crystal, symmetry, case, functional, remark, result
amorphous SiO2 with 4.1 OH per nm², -, "reaction Hacac → acac* + H* (by O-H scission, opening one of the surface's Si-O bonds; Hacac = acetylacetone (enol)), 1.45 nm² cell, gas at 10 Pa", transition-state theory on ωB97M-V//r2SCAN+rVV10, r2SCAN+rVV10 missed its lab check on sticking probabilities; one patch of a glass that a learned potential made; the slab has a lower form; with estimated vibrations, "Arrhenius activation energy of the reaction from the adsorbed state at 250 °C 1.33 eV; log10 k_fwd (k_fwd in s⁻¹, adsorbed reactant) at 250 °C -0.8; log10 of the reverse rate constant in s⁻¹ at 250 °C 0.5; lg(r_f / s⁻¹) per site, reverse reaction excluded, T = 250 °C -4.4"
isolated neutral Mo–I atom pair, -, "lowest state found, a positive value means I is the positive end of the dipole", scalar-relativistic r2SCAN, -, electric dipole moment at an internuclear distance of 1.4 Å 0.27 D; electric dipole moment at an internuclear distance of 1.5 Å -0.16 D; electric dipole moment at an internuclear distance of 1.6 Å -1.05 D; electric dipole moment at an internuclear distance of 1.8 Å -1.57 D; electric dipole moment at an internuclear distance of 2 Å -2.05 D; electric dipole moment at an internuclear distance of 2.2 Å -2.63 D
tetragonal (P42/nmc) Hf0.5Zr0.5O2 with Tm on 18.8% of the cation sites and compensating vacancies on 4.69% of the O sites, -, "stress-free, one quasi-random Hf13Zr13Tm6O61 cell", r2SCAN+rVV10, not checked against measurements; nearer to cubic than to tetragonal, smallest of the three pseudocubic lattice parameters 5.115 Å; second-longest pseudocubic lattice parameter 5.119 Å; maximum pseudocubic lattice parameter 5.120 Å
2×2 adatom structure of clean Si(111), -, "reaction GaCl3(g) → GaCl2* + Cl* (dissociative adsorption; GaCl2 goes to the Si rest atom and Cl to the Si adatom) at an adatom and the nearest rest atom (bare Si and bare Si), slab model with a 1.54 nm² lateral cell", r2SCAN+rVV10, not checked against measurements, "adsorption energy before reaction, E(adsorbed) − E(separated) -2.19 eV; reaction energy from separated reactants to product -2.53 eV"
splitting of cyclo[CH(SiCl3)CHCHCHCH]* into cyclopentadienyl* and SiCl3* on C54-type TiSi2(111) with Si termination, -, -, rev-vdW-DF2, not checked against measurements; the surface itself rearranges, ΔE_rxn (species adsorbed separately) -0.62 eV
α-Al2O3, R-3c, "C on O's site next to Ca on Al's site, charge +1, C1 symmetry", DFT (r2SCAN), -, "⟨d(C–O)⟩ (defect C, 2 neighbors, 80-site cell, 1 k-point) 1.533 Å; total spin moment m_spin 0 Bohr magnetons"
free-standing (011) slab of monoclinic (P21/c) ZrO2 with 8 cation layers, -, H2O uptake: 4 per 38 Å² per face, one-shot HSE06 on r2SCAN+rVV10 orbitals and geometries, not checked against measurements; some molecules are loosely bound and turn easily; sensitive to the arrangement of H; the k-mesh can miss a band edge, "EA (bulk band edge, mean of both faces) 0.76 eV"
reactant complex of the gas-phase reaction Ru(EtCp)2 + C6H5OH → Ru(OC6H5)(EtCp) + EtCpH, -, "singlet; second reactant: a molecular model of a phenolic hydroxyl; surface modeled: an oxidised carbon mask, or a resist; EtCpH: 1-ethylcyclopentadiene", ωB97X-D3(BJ), -, Ru–C separation for the bond that undergoes scission in the reaction 2.16 Å; Mayer bond order for the ruthenium–carbon bond that undergoes cleavage in the reaction 2.44; H–O separation for the bond that undergoes scission in the reaction 0.97 Å; Mayer bond order for the hydrogen–oxygen bond that undergoes cleavage in the reaction 0.90; Ru–O distance (bond formed in the reaction) 3.65 Å; Mayer bond order of the Ru–O bond formed in the reaction 0.00
"one Li atom on suspended single-layer 1H-MoS2 with two adjacent S2 double vacancies, each an empty column", -, -, rev-vdW-DF2 on r2SCAN+rVV10 geometries, not checked against measurements, through-sheet diffusion barrier from where the atom lands 2.52 eV
reaction Ta((CH3)3CN)(N(CH3)2)(NH2)* → Ta((CH3)3CN)(N(CH3)2)(NH)* + H* on N-terminated ε-TaN(10-11), -, -, rev-vdW-DF2, this method puts whole depositions too far uphill, ΔE_rxn (species adsorbed separately) -1.01 eV
surface reaction MoBr4* + Si* → MoBr3* + SiBr* on the Si-terminated Mo3Si(110) surface, -, -, rev-vdW-DF2, "this method missed its lab check; the saddle has no imaginary mode on a rigid slab; the barrier may be too low, as DFT didn't follow the whole path", reaction barrier referenced to the separately adsorbed reactants 0.48 eV
Mg2Sr Laves phase, -, structure optimized with r2SCAN, PBEsol + Boltzmann transport with a constant mean free path, the same calculation in r2SCAN missed its lab check, apparent carrier density 1/(e·abs(⟨R_H⟩)) at 295 K 0.793 ×10²² cm⁻³; Hall-effect mobility at 295 K per nm of carrier mean free path 4.00 cm²/Vs
atomic C on the Al-terminated θ-CuAl2(001) surface, -, "C areal density 1.4 nm⁻², minimum-energy site", BEEF-vdW on rescaled rev-vdW-DF2 geometries, the same calculation in rev-vdW-DF2 missed its lab check on pure metals, ΔE_ads(C) vs. CH4(g) − 2 H2(g) (< 0 exothermic) 2.11 eV
layered hexagonal (held flat) AlN with Mg on 8.33% of the cation sites and Hf on 8.33% of the cation sites, -, "stress-free, one quasi-random Al40Mg4Hf4N48 cell", HSE06 on r2SCAN+rVV10 geometries, not checked against measurements, "VBM relative to wurtzite, aligned at the anions 0.89 eV; ΔE_c relative to wurtzite (anion-aligned) 0.37 eV"
β-Si3N4(0001) slab terminated by 6.0 NH2 and 6.0 NH per square nanometer of surface, -, "Cl atom (bonded to Si; Cl-Si 2.04 Å; one of 4 alike) of intact adsorbed Si2Cl6, 0.67 nm⁻² coverage", r2SCAN ΔSCF on r2SCAN+rVV10 geometries, not checked against measurements, Cl 2p3/2 core-level shift with respect to Si-bound Cl in gaseous Si2Cl6 -2.52 eV; initial-state contribution to the Cl 2p3/2 core-level shift relative to Cl bonded to Si in gas-phase Si2Cl6 -1.69 eV; final-state term of ΔBE(Cl 2p3/2) vs. gas-phase Si2Cl6 (reference Cl bonded to Si) -0.83 eV
PH3 adsorbed on bare Mo(110), -, "coverage 0.89 per nm², reacted: split into P (on Mo) and 3 × H (on Mo), 3 P-H bonds opened", vdW-DF2, the same calculation in r2SCAN+rVV10 missed its lab check; other products may be lower, reactive adsorption energy from the gas (negative if exothermic) -3.38 eV